Crystal, Space group, Case, Theory, Remark, Result
"zinc-blende ZnS(110) with 1 ML of H2S (one per surface Zn), one-third dissociated into SH and H", -, "band of the S-H stretch of weakly hydrogen-bonded SH2 bonded to Zn (the highest in wavenumber of 4 such; one mode per cell), in-plane cell area of 1.2 nm²", r2SCAN+rVV10, -, harmonic wavenumber 2449 cm-1; harmonic wavenumber with D in place of H 1760 cm-1
reaction Ru(cymene)(chd)* → Ru(cyclo[C(CH(CH2)(CH3))CHCHC(CH3)CHCH])(chd)* + H* on Ru(10-15) precovered with 5.9 O per nm², -, "1.69 nm² cell, chd: 1,3-cyclohexadiene, cymene: p-cymene", harmonic transition-state theory on rev-vdW-DF2, "this method missed its lab check on clean surfaces' barriers; the layer rearranges into a higher form than its reference, and a lower one may exist; the search may have missed a lower arrangement of the layer; may be too fast, as any rise to the separated fragments isn't counted", "log10 of the reaction probability per collision from the gas (300 °C, if the layer doesn't block it) 0.0"
non-crystalline In-Ga oxide of metal composition In:Ga = 1:5, -, "H atom (of a hydroxyl; nearest O at 0.974 and 2.07 Å; its O has Ga at 1.89 Å (which has 4 O), Ga at 2.03 Å (6 O)) at interstitial H (charge +1; as a hydroxyl; nearest metals Ga at 2.3 Å, Ga at 2.5 Å, Ga at 2.5 Å, Ga at 2.7 Å and Ga at 3.2 Å)", HSE06 on r2SCAN geometries, "such values missed their lab check, which had only other elements; a learned potential made the glass", quadrupole coupling C_Q of ²H 0.267 MHz; field-gradient asymmetry η 0.09
ZrSiO4, I41/amd, "interstitial B, in the lowest form on its migration path", DFT-HSE06, a rival form or path lies close; not checked against measurements, "relaxation volume (charge -1, Fermi level at the valence band top) 14.3 Å³; relaxation volume (charge -1, Fermi level at the conduction band bottom) 9.9 Å³"
cubic Sc2O3, Ia-3, "Zr_Sc-V_Sc pair, charge -2, on the Sc site with 6 O at 2.12 Å and the Sc site with 6 O at 2.08 to 2.16 Å, atom: O with 3 Sc at 1.97 to 2.08 Å, 2.4 Å from the defect", PBEsol ΔSCF on r2SCAN geometries, such values missed their lab check, core-level O 1s binding-energy shift (relative to the perfect crystal) -1.13 eV
"adsorbed O atom on O-precovered Ir(211), precoverage 5.5 × 10¹⁴ cm⁻²", -, in-plane cell area 1.09 nm², rev-vdW-DF2, -, shortest bond from adsorbate O to surface Ir 1.93 Å
a-Al2O3 (7.2 F/nm²), -, "surface Al atom (bonded to 2 F and O, and to F of the adsorbate; level with the adsorbate-free surface's top heavy atom) beside reacted CF2 (split into CF (on Al and O) and F (on Al)), surface coverage 0.90 nm⁻²", r2SCAN ΔSCF on r2SCAN+rVV10 geometries, "its lab check passed, but had no case like this; one small patch, and a learned potential made the glass; the surface is metastable, as it has a lower form; its calibration, in a metal, may not carry over; other products may be lower", "core-level Al 2p3/2 binding energy (from the vacuum level of the adsorbate-free surface, calibrated to one measured line) 81.30 eV"
bare (0001)-oriented slab of hexagonal La2O3, -, "F atom (bonded to C; one of 5 alike) of intact adsorbed hexafluoroacetylacetone (enol), surface coverage 0.83 nm⁻²", r2SCAN ΔSCF on r2SCAN+rVV10 geometries, not checked against measurements, "initial-state part of the F 1s shift (relative to F bonded to C in gaseous Hhfac, a weighted mean over 6 such atoms) -0.65 eV"